Formula, Method, Remark, BDE(0 K) [eV]
Br atom loss from gaseous MoOBr2 to form MoOBr, PBE0-D3(BJ)//ωB97X-D3(BJ), not checked against measurements, 3.80